Calculations on SrPd4Bi [F-43m] with r²SCAN yield a ρ_calc of 10.3 g cm⁻³.
With r²SCAN, we obtain for CuZn3W4O16 [P2] (remark: elastically unstable) a ρ_calc of 7.91 g cm⁻³.
Calculations on Sr2ZnScO5 [Cmc21] with r²SCAN yield a ρ_calc of 5.07 g cm⁻³.
With r²SCAN, we obtain for Ba3SrCa12 [P4/mmm] a ρ_calc of 2.12 g cm⁻³.
Calculations on Y2TiNi4Ge3 [P-4m2] with r²SCAN yield a ρ_calc of 7.05 g cm⁻³.
With r2SCAN+U, we obtain for MgTi11O20 [Pm] a ρ_calc of 3.85 g cm⁻³.
With r²SCAN, we obtain for Ag3BiSe4 [C2/m] a ρ_calc of 7.57 g cm⁻³.
Calculations on VO(PO4) [C2/m] with r2SCAN+rVV10 (remark: elastically unstable) yield a ρ_calc of 3.35 g cm⁻³.
Calculations on Ca5P3H [P63/mcm] with r²SCAN yield a ρ_calc of 2.53 g cm⁻³.
Calculations on BaBiF6 [P42/mcm] with r²SCAN (remark: elastically unstable) yield a ρ_calc of 5.30 g cm⁻³.
With r²SCAN, we obtain for BiO2 [P42/mnm] a ρ_calc of 8.70 g cm⁻³.
Calculations on SnMoO4 [Cmmm] with r²SCAN yield a ρ_calc of 6.52 g cm⁻³.